Simulation summary

Calculations on Ir5TiSc4 (110) (space group P4/mmm) (8.7 Å thin film) with HSEsol yield a density of states within about 0.2 eV of the Fermi level of 0.491 states/eV per atom. Calculations on a neutral vacancy on the W sublattice in W4Ta (space group I4/m) (supercell of 25 atoms) with r2SCAN+SOC yield a density of states within about 0.4 eV of the Fermi level of 0.482 states/eV per atom. Calculations on Cu4Ag (110) (space group I4/mmm) (5.6 Å thin film) with EAM (force field) yield a surface energy of 1.2 J/m². Calculations on CrNb2ZrC4 (11-20) (space group R3m) (4.7 Å thin film) with DFT (PBEsol) yield a density of states within about 0.2 eV of the Fermi level of 0.504 states/eV per atom, a spin polarisation near the Fermi level of 2.43 % and a largest spin moment on one atom of 0.323 μB. With rVV10, we obtain for a sheet of WMoS3Se (space group C2/m) (1 layer) (remark: doubtful) an electron affinity of 4.0 eV. Calculations on NiCoRu (100) (space group C2/m) (5.2 Å thin film) with DFT (PBEsol) yield a work function of 4.7 eV. Calculations on a neutral vacancy on the B sublattice (site 3 of 3) in OsPuB4 (space group Cmmm) (supercell of 24 atoms) with DFT (PBEsol) (remark: not the ground state) yield a density of states within about 0.4 eV of the Fermi level of 0.919 states/eV per atom, a spin polarisation near the Fermi level of 70.78 %, a net spin moment of the cell of 17 μB and a largest spin moment on one atom of 4.050 μB. Calculations on W substituting for Ti (site 1 of 2) in Ti2NbMo3N6 (space group R3) (1 in 8) with vdW-DF3-opt2 yield a density of states within about 0.4 eV of the Fermi level of 0.367 states/eV per atom. With r2SCAN meta-GGA, we obtain for Se substituting for B (site 1 of 2) in rhombohedral MoB2 (1 out of 16) a lattice constant a of 3.061 Å, a lattice constant c of 21.16 Å, a mean distance from the doped site to its 3 nearest neighbours of 2.137 Å and a change in volume per atom of 4.638 %. Calculations on a (110) film of Ag4Au (~9 Å thick ({210} of the parent cubic lattice), outermost Ag replaced by In) with DFT (PBEsol) (remark: doubtful) yield a density of states within about 0.2 eV of the Fermi level of 0.373 states/eV per atom. Calculations on Zn5SeTe4 (space group Cm) with BEEF-vdW (remark: doubtful: it includes the strain energy of another functional's geometry) yield a formation energy of -0.5 eV per atom. With DFT (PBEsol), we obtain for Ru substituting for Co (site 1 of 2) in NiCo4Sc5 (space group P4/mmm) (1 out of 16) a density of states within about 0.4 eV of the Fermi level of 0.557 states/eV per atom, a spin polarisation near the Fermi level of 8.68 %, a net spin moment of the cell of 3.236 μB and a largest spin moment on one atom of 0.482 μB. Calculations on a (001) film of Al4NiSc2Si2 (thickness t ≈ 9 Å (ordered-cell indices)) with optB88-vdW yield a density of states within about 0.2 eV of the Fermi level of 0.632 states/eV per atom. With r2SCAN meta-GGA, we obtain for a neutral vacancy on the Lu sublattice (4-fold site) in Ga3Lu5O (space group Fmmm) (36 atoms per supercell, pure elements as reference) a formation energy of 2.6 eV. Calculations on GaKSe2 (space group C2/c) with r2SCAN+rVV10 yield an electron effective mass of 0.93 electron masses. With LAK, we obtain for Sc4HfN4 (space group I4/m) (remark: doubtful: it includes the strain energy of another functional's geometry) a formation energy of -1.8 eV per atom.